First-principles data

## LiGaGe-type lithium zinc antimonide
r2SCAN results
high-frequency dielectric constant ε∞: 14.4
ionic dielectric constant: 11.7
RI: 3.80
optical anisotropy Δn: 0.156
reflectance R (hν < Eg): 0.340
electronic polarizability: 11.8 Å³ per formula unit

## Eu₂SiO₃Cl₂ (I4/m)
r2SCAN and HSE06 results
high-frequency dielectric constant ε∞: 3.15
ionic dielectric constant: 6.13
RI: 1.78
optical anisotropy Δn: 0.041
reflectance R (hν < Eg): 0.078
electronic polarizability: 14.7 Å³ per formula unit

## CuMgCoF₆ (C2/c)
HSE06 results
high-frequency dielectric constant ε∞: 2.31
RI: 1.52
optical anisotropy Δn: 0.029
reflectance R (hν < Eg): 0.043
electronic polarizability: 7.27 Å³ per formula unit

## BaGeIrO6 (P312)
HSE06 results
high-frequency dielectric constant ε∞: 4.72
RI: 2.17
optical anisotropy Δn: 0.424
reflectance R (hν < Eg): 0.137
electronic polarizability: 17.4 Å³ per formula unit

## layered LiRhO₂ (R-3m)
r2SCAN results
high-frequency dielectric constant ε∞: 6.35
ionic dielectric constant: 14.9
RI: 2.52
optical anisotropy Δn: 0.734
reflectance R (hν < Eg): 0.186
electronic polarizability: 5.75 Å³ per formula unit

## CoSeO₄·H₂O (C2/c)
HSE06 results
high-frequency dielectric constant ε∞: 2.92
RI: 1.71
optical anisotropy Δn: 0.098
reflectance R (hν < Eg): 0.068
electronic polarizability: 8.96 Å³ per formula unit

## BaZn(CN2)2 (Pbca)
HSE06 results
high-frequency dielectric constant ε∞: 3.29
RI: 1.81
optical anisotropy Δn: 0.161
reflectance R (hν < Eg): 0.084
electronic polarizability: 12.6 Å³ per formula unit

## Ba₂MgC₆O₆N₆ (R-3)
HSE06 results
high-frequency dielectric constant ε∞: 3.21
RI: 1.79
optical anisotropy Δn: 0.297
reflectance R (hν < Eg): 0.081
electronic polarizability: 24.2 Å³ per formula unit

## VO(AsO4) (Pnma)
r2SCAN results
remark: has imaginary modes
high-frequency dielectric constant ε∞: 4.14
RI: 2.04
optical anisotropy Δn: 0.185
reflectance R (hν < Eg): 0.116
electronic polarizability: 11.1 Å³ per formula unit
highest polar LO phonon frequency: 1085 cm-1

## BaCuP (P-6m2)
r2SCAN results
high-frequency dielectric constant ε∞: 11.3
ionic dielectric constant: 7.71
RI: 3.37
optical anisotropy Δn: 0.517
reflectance R (hν < Eg): 0.294
electronic polarizability: 12.9 Å³ per formula unit

## NaInP₂O₇ (P2₁/c)
r2SCAN results
high-frequency dielectric constant ε∞: 2.61
ionic dielectric constant: 4.67
RI: 1.62
optical anisotropy Δn: 0.025
reflectance R (hν < Eg): 0.055
electronic polarizability: 11.7 Å³ per formula unit

## Al₂MoF₉ (P-3m1)
r2SCAN+U and HSE06 results
high-frequency dielectric constant ε∞: 1.98
ionic dielectric constant: 2.56
RI: 1.41
optical anisotropy Δn: 0.006
reflectance R (hν < Eg): 0.029
electronic polarizability: 9.47 Å³ per formula unit